Formula  Case  Theory  Remark  Total net Bader charge summed over the adsorbate atoms [e]  Adsorption-induced work function change [eV]  Highest harmonic wavenumber of the adsorbate [1/cm]
HCO adsorbed on Mo(110) already carrying 5.3 Cl adatoms per square nanometre  slab cell with a surface area of 1.12 nm²  rev-vdW-DF2  the layer rearranges into a higher form than its reference, and a lower one may exist  -1.13  -0.03  2955